B2GP-PLYP-D3(BJ)//ωB97X-D3(BJ) run on gas-phase ion-pair formation e⁻ + CoCp(N2) → CoCp⁻ + N2⁺ + e⁻ (remark: not checked against measurements; a structure keeps a stray imaginary mode) finished: thermodynamic threshold (T = 0 K) = 15.98 eV
r2SCAN with semicore states run on amorphous oxide with a metal composition of In:Ga:Zn = 2:2:1, Zn atom (bonded to 4 O at 1.93 to 2.09 Å), non-defective cell, melt-quench realization 7 (remark: such values missed their lab check; a learned potential made the glass) finished: ⁶⁷Zn C_Q = -19.3 MHz
r2SCAN-D4/SMD//B3LYP-D4 run on H3PO4-assisted hydrolysis of the Si–N bond in the silicon nitride cluster model Si(NHSiH3)2F-NHSiH3 in aqueous solution, 3 extra explicit H2O, [etchant] = 1 M, associative pathway (remark: this method missed its lab check) finished: free energy of the pre-reaction complex with respect to the isolated reactants at 25 °C = 20.7 kJ/mol, G_rel of the 1st intermediate (adduct, T = 25 °C, referenced to separated reactants) = 26.7 kJ/mol, Gibbs free energy of TS2 (2 H transfers) relative to the separated reactants at 25 °C = 27.3 kJ/mol, Gibbs free energy of the second intermediate (adduct) relative to the separated reactants at 25 °C = 6.1 kJ/mol, Gibbs free energy of TS3 (H transfer) relative to the separated reactants at 25 °C = 25.0 kJ/mol, ΔG(INT3, adduct) vs. separated reactants at 25 °C = 7.5 kJ/mol
r2SCAN+rVV10//rev-vdW-DF2 run on CH3CH(CH3)NC(CH2)NCH(CH3)CH3 adspecies on the Si termination of CoSi2(111) (remark: the same calculation in rev-vdW-DF2 missed its lab check) finished: formation energy relative to CH4(g), NH3(g) and H2(g) = 6.49 eV
harmonic transition-state theory on optB88-vdW//rev-vdW-DF2 run on the reaction CNH* → CN* + H* on Si/Ti-terminated C54-TiSi2(131) (axes a < b < c) (remark: the same calculation in rev-vdW-DF2 missed its lab check on barriers) finished: log10(k_1/s⁻¹), forward step, T = 200 °C = 3.0, log10(k_1/s⁻¹), forward step, T = 300 °C = 4.8, log10(k_1/s⁻¹), forward step, T = 400 °C = 6.1, log10 of the reverse rate coefficient in s⁻¹ per surface site at 300 °C, for unit coverages of the reacting species = 4.2
ωB97M-V//ωB97X-D3(BJ) run on gas-phase dissociative ionization e⁻ + MgCl(OtBu) → MgCl + OtBu⁺ (rearranged) + 2 e⁻ (remark: not checked against measurements) finished: thermodynamic threshold (T = 0 K) = 9.98 eV
r2SCAN-D4//ωB97X-D3(BJ) run on gas-phase dissociative electron attachment e⁻ + MoCpCl → MoCl + Cp⁻ (remark: not checked against measurements) finished: thermodynamic threshold (T = 0 K) = 1.91 eV
r2SCAN run on perfect crystal of fcc Rh, pulled normal to (111) at 0 K with the lateral lattice held and no shear, in its smallest cell, which allows no slip (remark: not checked against measurements; a magnetic state lies lower at the highest stress) finished: theoretical tensile strength from the maximum of the normal stress–strain curve = 41.0 GPa
r2SCAN with semicore states run on amorphous oxide with a metal composition of In:Ga:Zn = 2:1:2, O atom (bonded to 2 In and 1 Ga at 1.88 to 2.12 Å), non-defective cell, melt-quench realization 2 (remark: such values missed their lab check; a learned potential made the glass) finished: C_Q(¹⁷O) = 5.22 MHz
RPBE ΔSCF on r2SCAN+rVV10 geometries run on bare RuAl(110), Si atom (in ClSi; bonded to Cl, and to 2 Ru of the surface) of reacted Si2Cl6 (split into Cl3Si2 (on Ru) and 3 × Cl (on Al and Ru)), coverage 1.00 per nm² (remark: not checked against measurements; other products may be lower) finished: ΔBE(Si 2p3/2) vs. Si bonded to 3 Cl and Si in Si2Cl6(g) after adding Φ of the adsorbate-free surface = -4.21 eV
PBEsol run on single rhodium atom on the (211) face of tungsten (remark: the same calculation in r2SCAN+rVV10 missed its lab check on metal adatoms) finished: adsorption energy relative to the free atom (negative = bound) = -7.305 eV
optB88-vdW//rev-vdW-DF2 run on cyclo[CH(SiH)CHCHCHCH] on Si-terminated tetragonal MoSi2(112) (remark: the same calculation in rev-vdW-DF2 missed its lab check; the surface itself rearranges) finished: formation energy relative to SiH4(g), CH4(g) and H2(g) = 4.48 eV
transition-state theory on optB88-vdW//r2SCAN+rVV10 run on Ru(0001) (clean surface), RuO4 adsorbed on a full inhibitor layer of benzenethiol (bound by PhSH → C6H5* + S* + ½ H2; 1.9 per nm²), cell footprint 1.57 nm² (remark: not checked against measurements; the inhibitors move aside, over an unknown barrier; with estimated vibrations) finished: Arrhenius activation energy of molecular desorption at 250 °C = 2.95 eV, log10 of the molecular desorption rate constant in s⁻¹ at 150 °C = -17.5, log10 of the molecular desorption rate constant in s⁻¹ at 250 °C = -10.7, log10 of the molecular desorption rate constant in s⁻¹ at 350 °C = -6.2
transition-state theory on rev-vdW-DF2//r2SCAN+rVV10 run on hydrogen-passivated Si0.5Ge0.5(100)-(2×1) surface with a single H on every dimer atom, reaction PH3 → PH2* + H* (opening one of the surface's Si-Ge bonds), 1.22 nm² slab cell, gas phase at 10 Pa (remark: this method missed its lab check on sticking probabilities; one random arrangement of the alloy) finished: activation energy of the reaction from the adsorbed state, from the local Arrhenius slope at 250 °C = 1.48 eV, log k (base 10, k in s⁻¹) for the surface reaction from the adsorbed state at 250 °C = -3.2, log10 of the backward rate constant (s⁻¹) at 250 °C = -2.3, log10(forward TOF / s⁻¹) at 250 °C, without the back reaction = -11.8
HSE06-D3(BJ)//r2SCAN+rVV10 run on β-ZrF4 (-111) surface, reaction Zr(hfac)2* + F* + Hhfac(g) → Zr(hfac)3* + HF(g) at a top Zr atom (originally bonded to 6 F), simulation cell with a 1.80 nm² cross-section parallel to the surface (remark: not checked against measurements; a state may be metastable) finished: reaction energy of ligand uptake = 0.20 eV
transition-state theory on ωB97M-V//r2SCAN+rVV10 run on amorphous Ta2O5 with 4.7 OH per nm², reaction O-H* + Ru(PhEt)(Et-chd) → O-Ru(Et-chd)(PhEt·H)* (Ru(PhEt)(Et-chd) = (1-ethyl-1,4-cyclohexadiene)(ethylbenzene)ruthenium), 1.27 nm² cell, gas at 10 Pa (remark: r2SCAN+rVV10 missed its lab check on sticking probabilities; a lower path may exist; one patch of a glass that a learned potential made; the slab has a lower form; with estimated vibrations) finished: log k (base 10, k in s⁻¹) for the surface reaction from the adsorbed state at 250 °C = 0.3
r2SCAN+rVV10 run on Pt finished: relaxed volume difference with respect to the rev-vdW-DF2 value = -2.2 %
r2SCAN-D4//PBE0-D3(BJ) run on gas-phase reaction ScCp2(iBu) → ScCp2 + iBu (remark: not checked against measurements) finished: bond dissociation enthalpy at 298 K = 237.6 kJ/mol
transition-state theory on HSE06-D3(BJ)//r2SCAN+rVV10 run on Si(100)-(2×1) with H-Si-Si-H surface dimers (one H per dimer atom), reaction Si-H* + Hf(MeCp)2Me2 → Si-Hf(MeCp)2Me* + CH4 (Hf(MeCp)2Me2 = dimethylbis(methylcyclopentadienyl)hafnium), 1.18 nm² slab cell, gas phase at 10 Pa (remark: r2SCAN+rVV10 missed its lab check on sticking probabilities; crowded by its periodic images) finished: activation energy of the reaction from the adsorbed state, from the local Arrhenius slope at 250 °C = 0.98 eV, log k (base 10, k in s⁻¹) for the surface reaction from the adsorbed state at 250 °C = 2.3
RPBE on rescaled r2SCAN geometries run on Mo [Im-3m], free-standing 0.67 nm thick (110) film, 3 atomic layers (remark: not checked against measurements) finished: per-atom excess energy E_exc vs. bulk (0 K) = 0.809 eV per atom, (E − E_bulk)/A at 0 K (A the nominal surface area) = 2.73 J/m^2
r2SCAN-D4//ωB97X-D3(BJ) run on gas-phase dissociative ionization e⁻ + SnCl4(OMe2) → SnCl3(OMe2)⁺ + Cl + 2 e⁻ (remark: not checked against measurements) finished: thermodynamic threshold (T = 0 K) = 10.42 eV
r2SCAN run on Al3Sc [Pm-3m], freestanding 1.89-nm-thick (111)-oriented thin film, 8 atomic planes, ordered array of 3.5 F adatoms per nm² on the upper surface finished: DOS at E_F per conductor atom = 0.333 states/(eV atom)
r2SCAN run on amorphous oxide with a metal composition of In:Ga:Zn = 3:2:1, O atom (bonded to 4 In; 2.70 Å from the defect) at interstitial H (charge -1; as H on metal; nearest metals In at 1.9 Å, In at 1.9 Å, Zn at 2.7 Å, In at 3.2 Å and In at 3.3 Å) (remark: such values missed their lab check; a learned potential made the glass; usually not the lowest form at this charge) finished: C_Q(¹⁷O) = -3.31 MHz, quadrupole asymmetry parameter η = 0.88
PBEsol run on (0001)-oriented β-Si3N4 with 6.0 OH and 6.0 NH surface species per nm², band of the bend of NH bonded to two Si (mixed with the antisymmetric Si-N stretch of NH bonded to two Si; the higher in wavenumber of 2 such; 9 modes per cell), cell covering 1.5 square nanometres (remark: not checked against measurements; rough, from few k-points) finished: sum of the two in-plane components of the infrared intensity per cell = 1800 km/mol
transition-state theory on ωB97M-V//r2SCAN+rVV10 run on a-HfO2 slab with 6.7 surface OH per nm², reaction O-H* + Hf(OtBu)4 → O-Hf(OtBu)3* + tBuOH (Hf(OtBu)4 = tetrakis(tert-butoxo)hafnium) at a full inhibitor layer of acetylacetone (enol) (bound by Hacac + OH* → C5H7O2* + H2O; 3.3 per nm²), less one molecule per cell,, 1.19 nm² slab cell, gas phase at 10 Pa (remark: not checked against measurements; a surface atom is drawn up, over an unknown barrier; an unconfirmed saddle; one patch of a glass that a learned potential made; with estimated vibrations) finished: log10 of the backward rate constant (s⁻¹) at 250 °C = 8.6, log10 of the reactive uptake coefficient at 250 °C = -21.7
RPBE//rev-vdW-DF2 run on the reaction AlHBr2* → AlBr2* + H* on Al-terminated Al3Ta(110) (remark: the top lies below the separated reactants or products) finished: transition-state energy relative to the adsorbed reactant = 0.55 eV, transition-state level on the energy profile, with the gas-phase reactant as zero = -1.06 eV
HSE06 run on Be and Sn co-doped wurtzite GaN (16.7% and 16.7% of cation sites, respectively), no applied stress, one SQS realization with cell contents Ga32Be8Sn8N48 (remark: not checked against measurements) finished: κ_⊥ (static, perpendicular to c, fixed strain) = 10.32, κ_33 (static, fixed strain) = 11.52
r2SCAN+rVV10 run on (111)-oriented bixbyite Y2O3 hydroxylated to 3.1 bridging OH per nm² and then covered with 0.5 adsorbed HF per nm², simulation cell with a 1.94 nm² cross-section parallel to the surface finished: N_broken (back bonds, per cell) = 0.0
r2SCAN + T-matrix and Boltzmann transport run on AlN, Al-site Pt, 1×10^20 uncharged defects per cm³, each with 3 unpaired electrons (remark: this method missed its lab check; leaves out scattering by the defect's spin or reorientation) finished: avg. phonon-defect scattering rate (ΔM only, f = 2 THz) = 8.6 ns⁻¹, avg. phonon-defect scattering rate (ΔM only, f = 3 THz) = 170 ns⁻¹, avg. phonon-defect scattering rate (ΔM only, f = 4 THz) = 520 ns⁻¹, avg. phonon-defect scattering rate (ΔM only, f = 6 THz) = 85 ns⁻¹, avg. phonon-defect scattering rate (ΔM only, f = 8 THz) = 56 ns⁻¹, avg. phonon-defect scattering rate (ΔM only, f = 12 THz) = 76 ns⁻¹
LAK on r2SCAN geometries run on amorphous oxide with a metal composition of In:Ga:Zn = 5:1:3, O atom (bonded to 2 In and 2 Zn at 1.96 to 2.16 Å), non-defective cell, melt-quench realization 2 (remark: such values missed their lab check; a learned potential made the glass) finished: C_Q(¹⁷O) = 2.31 MHz
r2SCAN run on Cu [Fm-3m], pair of substitutional fluorine (replacing copper) and interstitial nitrogen atoms, 108-atom host supercell, defects separated by 3.21 Å, no host atom adjacent to both, 6 copper atoms next to the nitrogen (remark: not checked against measurements) finished: binding energy (positive for attraction) = 0.305 eV
LAK run on ε-Cu3Sn [Pmmn], cell chosen so that a < b (remark: not checked against measurements) finished: ρλ along the a axis at constant λ = 9.54 ×10⁻¹⁶ Ω m², ρλ along the b axis at constant λ = 9.34 ×10⁻¹⁶ Ω m², ρλ along the c axis at constant λ = 10.3 ×10⁻¹⁶ Ω m², direction-averaged ρ₀λ product (constant mean free path approximation) = 9.72 ×10⁻¹⁶ Ω m²